crystal & symmetry & system & theory & remark & Fermi surface area summed over both spins [Å⁻²] & mean Fermi velocity [×10⁵ m/s] & density of states at the Fermi level [states/(eV atom)] \\
\hline
beta-dimolybdenum nitride & - & - & r2SCAN meta-GGA & not checked against measurements; the lattice has imaginary phonons at 295 K in one or more functionals & 37.4 & 4.63 & 0.666 \\
Pd2CaP2 & I4/mmm & - & LAK & not checked against measurements & 23.0 & 7.02 & 0.345 \\
CoMo2B2 & Immm & - & RPBE & not checked against measurements & 27.6 & 3.57 & 0.559 \\
hexagonal tantalum disilicide & - & - & DFT (PBEsol) & not checked against measurements & 15.8 & 4.94 & 0.344 \\
A15 Mo3Si & Pm-3n & - & r2SCAN + spin-orbit coupling & not checked against measurements & 31.5 & 6.67 & 0.437 \\
Ag2CaGe2 & I4/mmm & - & HSE06 hybrid DFT & not checked against measurements & 19.4 & 10.4 & 0.242 \\
S-phase MgCuAl2 & - & - & DFT (PBEsol) & not checked against measurements & 25.5 & 10.3 & 0.271 \\
Ta3AlC2 & P63/mmc & - & DFT (PBEsol) & not checked against measurements & 4.40 & 4.80 & 0.0768 \\
Pd2Ta & Immm & - & TASK & not checked against measurements & 31.6 & 6.44 & 0.532 \\
Cu5Ca & P6/mmm & - & r2SCAN meta-GGA & not checked against measurements & 31.6 & 8.48 & 0.366 \\
Be2Nb3 & P4/mbm & - & LAK & not checked against measurements & 32.4 & 3.92 & 0.803 \\
C54 titanium disilicide & - & with a the shortest axis and c the longest & DFT (PBEsol) & not checked against measurements & 25.2 & 6.56 & 0.376 \\
half-Heusler PtMgSb & - & - & DFT (PBEsol) & not checked against measurements & 26.7 & 8.81 & 0.420 \\
CsCl-type BePd & - & - & HSE06 hybrid DFT & not checked against measurements; the lattice has imaginary phonons at 295 K in one or more functionals & 36.2 & 10.0 & 0.432 \\
CsCl-type BeCu & - & - & DFT (PBEsol) & not checked against measurements & 48.4 & 11.7 & 0.244 \\
PdLi2 & P6/mmm & - & LAK & not checked against measurements; the lattice has imaginary phonons at 295 K in one or more functionals & 24.4 & 9.63 & 0.228 \\
SnAgLi2 & F-43m & - & HSE06 hybrid DFT & not checked against measurements & 25.1 & 11.8 & 0.237 \\
CdPd & P4/mmm & - & LAK & not checked against measurements & 26.2 & 12.5 & 0.236 \\
o-RuScSi & - & - & r2SCAN meta-GGA & not checked against measurements & 22.5 & 2.96 & 0.846 \\
In3Pd2 & P-3m1 & - & TASK & not checked against measurements & 20.6 & 11.0 & 0.248 \\
Al2IrLi & Fm-3m & - & RPBE & not checked against measurements & 35.2 & 8.53 & 0.397 \\
α-moly disilicide & - & - & LAK & not checked against measurements & 4.62 & 6.40 & 0.0609 \\
dipalladium silicide (Pd2Si) & P-62m & - & HSE06 hybrid DFT & not checked against measurements & 16.1 & 9.11 & 0.160 \\
D022 titanium trialuminide & - & D022 structure & RPBE & not checked against measurements & 20.8 & 5.20 & 0.437 \\